PBEsol+D3(BJ) gives SeOF2 (P21/m) a computed smallest direct gap of 4.210 eV.